| Formula | Symmetry | Case | Functional | Remark | Result | experimental value |
|---|---|---|---|---|---|---|
| 2H β-gallium selenide | - | - | r2SCAN+rVV10 | - | theoretical density 5.02 g/cm3; decomposition energy (negative if stable) -90 meV/atom; cohesive energy per atom 3.54 eV/atom | density = 5.03 g/cm³ (hexagonal) |
| Rh3Ca2Sb | R-3m | - | r2SCAN, for its lowest face | - | surface energy γ 1.21 J/m^2; work function Φ 3.03 eV | - |
| Bi3SbTe6 (10-2) surface | P2_1/m | - | r2SCAN+rVV10 | - | semi-local DFT electron affinity (EA) 4.39 eV; semilocal IP 5.14 eV | - |
| Mg2Cd3Se5 | I-4m2 | - | hybrid DFT (HSE06) | - | theoretical lowest direct bandgap 2.25 eV; theoretical band gap with SOC 2.12 eV | - |
| Rb2CdSnTe4 | I-42m | - | DFT (r2SCAN) | - | shear modulus of elasticity 10 GPa; Young's modulus 26 GPa | - |
| MnV72Ge23N24 | Fmm2 | - | DFT (r2SCAN) | the magnetic order is undecided | largest local moment 3.06 μ_B; saturation magnetisation μ_0M_s 0.01 T; magnitude of the spin polarization at the Fermi level 3 % | - |
| Nd2TeSe | R3m | - | r2SCAN+rVV10 | - | formation energy from the elements -1.9 eV/atom | - |
| rankinite (tricalcium disilicate) | - | interstitial N atom (N_i) | the study of a defect (r2SCAN, against HSE06's band edges) | - | mid-gap defect formation energy in the most favourable chemical-potential limit 4.52 eV; interstitial formation energy at mid-gap (elemental reference) 3.49 eV | - |
| In4La3Ge (310) surface | I4/mcm | - | r2SCAN+rVV10 | - | WF 3.5 eV | - |
| GaAl3Sb4 | P-43m | - | derived from HSE06, and from the study of doping limits (r2SCAN+rVV10, against HSE06's band edges) | - | doping-limit window width 2.07 eV | - |
| Cr3AlMn2S8 | R-3m | - | DFT (r2SCAN) | - | theoretical density 3.53 g/cm3; decomposition energy (negative if stable) -2 meV/atom; cohesive energy per atom 4.30 eV/atom | - |
| Co3Ir5 | C2/c | dilute Cu solute | DFT (r2SCAN) | - | Cu solution enthalpy 0.31 eV; solution enthalpy ΔH_sol of Cu at the solid solubility limit 0.31 eV; Cu impurity relaxation volume Ω_rel -2.2 Å3; change in heat of solution ΔH_sol on going from the elemental reference to saturation 0.00 eV | - |
| HoNiGa2 | Cmcm | - | DFT (r2SCAN) | - | atomic volume 17 Å^3/atom | - |
| Al8Pd4Sr | I4/mmm | - | r2SCAN+rVV10 | - | formation energy from the elements -0.7 eV/atom | - |
| WNa4O5 (110) surface | P-1 | - | DFT (r2SCAN) | - | surface energy 0.5 J/m^2 | - |
| Sc2GeSe4 (100) surface | Fd-3m | - | DFT (r2SCAN) | - | surface energy 0.5 J/m^2 | - |
| Cd2Au4Ca | I4/mmm | - | DFT (r2SCAN) | - | total magnetic moment per atom 0.0 μB per atom | - |
| In15Cd8PdGe8As32 | I-4 | - | r2SCAN+rVV10 | - | bulk modulus B0 62 GPa | - |
| Ti3P-type Nb3Si | - | - | DFT (r2SCAN) | - | particle elongation (Gibbs–Wulff construction) 1.07; ECS flatness 1; percentage of total facet area from the dominant form in the equilibrium morphology 30 %; mean surface energy of the equilibrium morphology 2.431 J/m^2; formation energy of a 5 nm nanoparticle -0.159 eV/atom; Wadell sphericity of the Wulff polyhedron 0.96 | - |
| zinc-blende cadmium sulfide | F-43m | - | G₀W₀@r2SCAN (with r2SCAN's spin-orbit coupling added) | - | theoretical direct bandgap Eg,dir (G0W0 with SOC) 2.32 eV; theoretical G₀W₀+SOC gap difference Eg(direct) − Eg(fundamental) 0.00 eV | - |
| SnNiMg4 (013) surface | Immm | spin polarisation off | DFT (r2SCAN) | - | surface energy 0.7 J/m^2 | - |
| CaHf4N5 | I4/m | - | DFT (r2SCAN) | - | shear modulus of elasticity 176 GPa; Young's modulus 426 GPa | - |
| Ta5Sr3O15 | P4/mbm | - | hybrid DFT (HSE06) | - | atomic volume 13 Å^3/atom | - |
| Hf2ThN4 | Pnma | - | DFT (r2SCAN) | - | total magnetic moment per atom 0.0 μB per atom | - |